DFT results

Formula; Case; Theory; Remark; Hf 4f7/2 binding energy (referenced to the vacuum level of the adsorbate-free surface, calibrated to one measured line) [eV]
HfO2(001) (monoclinic, hydroxylated, bridging OH at 7.6 nm⁻²); "surface Hf atom (bonded to 6 O, and to O of the adsorbate; 1.0 Å below the adsorbate-free surface's top heavy atom) beside the adsorbed product of the step O-H* + O-MoO2Cl* → (O)2MoO2* + HCl (earlier: MoO2Cl2 binds at O-H and loses Cl as HCl), areal coverage of 0.95 per square nanometer"; r2SCAN ΔSCF on r2SCAN+rVV10 geometries; "its lab check passed, but had no case like this; its calibration, in a metal, may not carry over; the product may have lower forms; less sure for a transition metal in a compound"; 21.36